{"compound": "lithium calcium antimonide (Li4CaSb2)", "space_group": "R-3m", "system": "(11-20) surface, film 9.3 angstroms in thickness", "method": "HISS+SOC", "IP [eV]": 4.26}
{"compound": "NaH3O2", "space_group": "Pbca", "system": "sheet, 2 layers", "method": "MS1", "effective mass of electrons [m₀]": 0.71}